Simulation summary

HSE06 hybrid DFT run on cubic Cs2F6InSc [Fm-3m] finished: calculated E_gap = 4.94 eV